trigonal SnMoSe4 (space group P-3m1, trigonal) / r²SCAN+rVV10 (remark: doubtful) / DOS within ~0.2 eV of E_F: 0.261 states/eV per atom
rhombohedral Hg2AsCl (space group R3m, rhombohedral) / LDA / DOS within ~0.2 eV of E_F: 0.149 states/eV per atom
hexagonal ordered Ir2Ge0.5Si0.5 (space group P-6m2, hexagonal), 6 GPa / PBEsol / DOS within ~0.2 eV of E_F: 0.473 states/eV per atom
AlB2-type TiB2 / PBEsol / DOS within ~0.2 eV of E_F: 0.130 states/eV per atom
hexagonal MoC (space group P6_3/mmc, hexagonal) / LDA / DOS within ~0.2 eV of E_F: 0.392 states/eV per atom
MnP-type NiGe, under biaxial strain of -0.8% in the (001) plane / PBE / DOS within ~0.2 eV of E_F: 0.298 states/eV per atom / strain energy: 1.455 meV/atom / average of the two in-plane principal stresses (tension taken as positive): -1.860 GPa
Ta2CSi (space group R-3m) / PBE / DOS within ~0.2 eV of E_F: 0.638 states/eV per atom / Fermi-surface average of v_F: 5.254 10⁵ m/s
cubic Pd3Fe (space group Pm-3m, cubic), cell parameters taken from Ni3Fe / PBEsol / DOS within ~0.2 eV of E_F: 0.984 states/eV per atom / Fermi-surface average of v_F: 3.073 10⁵ m/s / spin polarisation of the electronic states near the Fermi level: -51.87 % / modulus of rigidity (Hill average): 203.2 GPa / modulus of elasticity (Hill average): 554.5 GPa / single-crystal elastic constant C11: 827.1 GPa